We ran PBEsol on rubidium orthosilicate (Rb4SiO4) (space group P-1) (ε_[100] = -2%, uniaxial) and found that its E(ε) − E(0) is 1.124 meV/atom and its tension-positive uniaxial stress is -0.779 GPa.
When magnesium tin selenide (MgSn2Se3) (space group C2/c) is calculated with vdW-DF-cx (remark: doubtful: it includes the strain energy of another functional's geometry), the total energy with respect to the Immm-ordered phase is 3.122 meV/atom.
We ran PBEsol on intermetallic V7Ni (space group I4/mmm) and found that its reflectivity R(λ = 589 nm) is 65.09 %, its RI at 589 nm is 2.603, its extinction coefficient k at 589 nm is 4.104, its RI at 193 nm is 0.712 and its extinction coefficient k at 193 nm is 2.286.
We ran r2SCAN on CaFeNiSi2 (space group I-4m2) (-1% biaxial strain in the (001) plane) and found that its a-axis length is 3.846 Å, its unit-cell parameter c is 9.999 Å, its ρ_calc is 4.734 g/cc, its mean distance to the closest neighbouring atom is 2.412 Å, its minimum first-shell distance around Si is 2.260 Å and its longest center-to-vertex distance in the Si coordination polyhedron is 2.624 Å.
We ran r2SCAN on Co3Ni3GeSi5 (space group Pmm2) and found that its density of states within about 0.4 eV of the Fermi energy is 0.286 states/eV per atom, its spin polarisation in the vicinity of the Fermi level is -29.92 % and its largest on-site spin moment is 0.675 Bohr magnetons.
We ran HSE06+D3 on Xe (space group P63/mmc) (at 1.5 GPa) and found that its bulk modulus K is 9 GPa. As measured, Xe (fcc, Fm-3m) at ambient pressure has a bulk modulus of 3.7 GPa (0 K, adiabatic).
We ran r2SCAN on MnSnSb2O8 (space group Cmmm) (remark: not the ground state) and found that its magnetic moment is 0.4 μB/atom.
When Hf4Ta4Ti7Mn (space group P-43m) is calculated with OFR2, the calculated bandgap is 0.0 eV.
When intermetallic IrRh2Pt12 (space group I4/m) is calculated with AM05, the density of states within about 0.4 eV of the Fermi energy is 1.548 states/eV per atom.
When manganese iridium oxide (MnIrO4) (space group P2/m) (biaxial ε∥ = +1%, (100) plane) is calculated with mBEEF (remark: doubtful), the magnetic moment is 0.3 μB/atom.
We ran r2SCAN on silver copper oxide (AgCu2O4) (space group Imma) (remark: doubtful: it includes the strain energy of another functional's geometry) and found that its energy per atom referenced to the P-1-ordered phase with 67% unlike pairs is 57.92 meV/atom.
We ran r2SCAN on intermetallic Hf2AuAl (space group I4/mmm) and found that its ρ_calc is 12.95 g/cc, its mean distance to the closest neighbouring atom is 2.964 Å, its a-axis length is 4.242 Å, its unit-cell parameter c is 8.280 Å and its average distance from the Hf site to its 12 nearest neighbors is 2.976 Å.
We ran TASK on magnesium aluminate spinel (biaxial ε∥ = -0.5%, (110) plane) (remark: doubtful) and found that its hole effective mass (harmonic mean over directions) is 2.400 m0.
When Si2CN4 (space group Aea2) (biaxial ε∥ = -4.5%, (010) plane) is calculated with HSE06, the calculated lowest direct band-gap energy E_dir is 5.747 eV, the E(ε) − E(0) is 31.87 meV/atom and the mean biaxial stress (tension positive) is -8.807 GPa.
When C4H8N3O4As (space group P1) (at the lattice parameters of C4H8N3O4P) is calculated with LDA (remark: doubtful), the average electron effective mass is 5.41 m0.
When calcium scandium bismuth oxide (Ca2ScBiO6) (space group Fm-3m) is calculated with RPA@r2SCAN, the E_form is -2.5 eV atom⁻¹.